First-principles data

Crystal	Symmetry	Case	Functional	Remark	Result
tetragonal Co₈TaTi₃	P4̄m2	-	SOGGA11	-	DOS within ~0.4 eV of E_F 1.431 states/eV per atom; largest atomic spin magnetic moment 0.000 Bohr magnetons
monoclinic SnCuPd₄(010)	C2/m	4.3 Å thick film	r2SCAN	-	computed electronic band gap 0.00 eV
Nb2CuAl3	P63/mmc	-	LDA	-	DOS within ~0.4 eV of E_F 0.372 states/eV per atom
trigonal Ga₂PSb(112̄0)	P3m1	8.1 Å thick film	HSE12+SOC	-	computed electronic band gap 1.76 eV
tetragonal PtRuTa₂	I4/mmm	-	MS0	doubtful: it includes the strain energy of another functional's geometry	formation enthalpy -0.56 eV atom⁻¹
orthorhombic SnSi₃CGe₃(010)	Amm2	8.2 Å thick film	r2SCAN	-	DOS within ~0.2 eV of E_F 0.346 states/eV per atom
monoclinic Cu₂Ge₃O₈	C2/m	-	HSE06	not the ground state	formation enthalpy -1.35 eV atom⁻¹
monoclinic Mo₃S₂SeTe₃	Cm	-	r²SCAN+rVV10	-	mean interlayer d-spacing 6.815 Å
orthorhombic Pb₃Sn₂STe₄	Imm2	-	HSE06	-	computed electronic band gap 0.79 eV
rhombohedral Pd₅Pt₃	R3̄m	neutral palladium-site vacancy (site 1 of 3), 32-atom simulation cell	PBEsol	-	DOS within ~0.4 eV of E_F 1.574 states/eV per atom
monoclinic SnPd₈Pt₂	C2/m	-	PBEsol	-	Debye characteristic temperature from elastic data 281.9 K
monoclinic SnVS₄(001)	P2₁/c	6.2 Å thick film	PBEsol	-	mean NN distance 2.196 Å; extent of the slab's atomic coordinates along the surface normal 6.183 Å; minimum nearest-neighbour distance 2.053 Å
Ta3Pd	Cmmm	(100) surface, 8.6 Å film	HSE12s	-	computed electronic band gap 0.00 eV
hexagonal Zn₆Pd₃La₂	P6̄2m	-	mTASK	-	DOS within ~0.4 eV of E_F 0.421 states/eV per atom
hexagonal GaInS₂	P6₃mc	-	rev-vdW-DF2	-	direction-averaged hole mass m_h (harmonic mean) 0.289 m_0
BaSr3Zn8Al2Sn6	Fmm2	-	r2SCAN	-	mean bond length at the Sr site for 16-fold coordination 3.559 Å
tetragonal Zn₂Ag₂Ca	I4/mmm	neutral zinc-site vacancy, 25-atom supercell, referenced to the pure elements	r²SCAN+D3(BJ)-ATM	-	defect formation energy 0.88 eV
monoclinic AlGa₂Fe₆	C2/m	neutral aluminum-on-iron antisite defect (next to 1 Al, 9 Fe and 4 Ga), 27-atom supercell, referenced to the pure elements	PBEsol	-	defect formation energy -0.09 eV
cubic MnTlCs₂Cl₆(110)	Fm3̄m	7.5 Å thick film	r²SCAN+rVV10	-	valence band maximum below the vacuum level 6.04 eV
cubic TcV(110)	Pm3̄m	8.5 Å thick film	HSE06	-	DOS within ~0.2 eV of E_F 0.515 states/eV per atom
thortveitite-type Sc₂Ge₂O₇	-	germanium-site tungsten, 1 out of 6	r2SCAN	doubtful: two programs disagree under PBEsol	largest atomic spin magnetic moment 0.886 Bohr magnetons
AgAuPdSn	F-43m	(110) surface, 4.6 Å film	r2SCAN	doubtful: the cells may differ in a second way, such as a distortion that only some of them made, so their differences needn't come from the stated change	specific surface energy 0.78 J m⁻²
hexagonal In₉Co₂Ca	P6/mmm	cobalt-site iron, 1 out of 6	HSE06	-	substitution energy 1.37 eV
orthorhombic AgLiBi₂Ba₂S₂Se₄	Amm2	-	r2SCAN	-	electron band mass 0.35 m_0
weberite-type Ca₂Sb₂O₇	-	antimony-site iridium (site 1 of 2), 1 out of 8	optB88-vdW	-	computed occupied-unoccupied gap 0.597 eV
HfTa5C6	C2/m	neutral C interstitial, 36-atom cell	r2SCAN	-	maximum host-atom displacement 0.362 Å
SrCaCuSb	I-4m2	-	r2SCAN	-	volume 27.9 Å³ per atom
tetragonal Cu₂AuMg	P4/mmm	neutral magnesium-site vacancy, 32-atom supercell, referenced to the pure elements	AM05	doubtful: it includes the strain energy of another functional's geometry	defect formation energy 2.25 eV
La4Se7S	P1	-	MS1	doubtful: it includes the strain energy of another functional's geometry	energy of mixing ΔE_mix (reference states: LaSe₂ and LaS₂, both in space group P21/c) -2.423 meV per atom
orthorhombic In₂Rh₃Ti	Cmmm	-	MACE-MPA-0 (machine-learned potential)	-	polycrystalline shear modulus in the Voigt-Reuss-Hill approximation 42.04 GPa; VRH Young's modulus 114.8 GPa; polycrystalline Poisson's ratio ν (Hill average) 0.365; longitudinal sound speed in the polycrystalline material 4.488 km s⁻¹; shear sound speed (polycrystalline) 2.067 km s⁻¹; Debye characteristic temperature from elastic data 272.4 K
scheelite-type CsTcO4	I41/a	(001) surface, 10.4 Å film	r2SCAN	-	computed minimum vertical band gap 4.055 eV
orthorhombic CoSeBr	Pmmn	2D form, layer count 1	TASK	-	workfunction 6.04 eV